PET-MAD-S 1.6 (machine-learned potential) run on ScAlN2 [P-4m2] finished: bulk modulus = 167 GPa
MACE-MPA-0 (machine-learned potential) run on Ca2LaRuO6 [R-3, No. 148], at the lattice parameters of Ba2LaRuO6 finished: bulk modulus = 56 GPa
PET-OMAD-S (machine-learned potential) run on ordered MgS0.25Se0.25Te0.5 [Cm, No. 8] finished: bulk modulus = 41 GPa
GGA-PBEsol run on YScAlN3 [P3m1, No. 156] finished: bulk modulus = 203 GPa
MACE-MPA-0 (machine-learned potential) run on ordered Ta0.25Nb0.75P [C2, No. 5] finished: bulk modulus = 207 GPa
GFN1-xTB (tight binding) run on rocksalt titanium(III) nitride finished: bulk modulus = 235 GPa; vs experimental value: bulk modulus 318 GPa (rock-salt)
GFN1-xTB (tight binding) run on Ga2AlAs3 [C222] finished: bulk modulus = 59 GPa
MACE-MPA-0 (machine-learned potential) run on Sn3Hf3N8 [Imm2, No. 44] finished: bulk modulus = 164 GPa
GGA-PBE run on wurtzite indium mononitride finished: bulk modulus = 122 GPa; vs experimental value: bulk modulus 125.5 GPa (wurtzite, fitted with unusually high pressure derivative 12.7, angle-dispersive X-ray diffraction)
GGA-PBE run on In2CN [R-3m, No. 166] finished: bulk modulus = 137 GPa
GFN1-xTB (tight binding) run on In3P2As [P3m1, No. 156] finished: bulk modulus = 62 GPa
MACE-MPA-0 (machine-learned potential) run on PtNi3Si8 [R-3m, No. 166] finished: bulk modulus = 151 GPa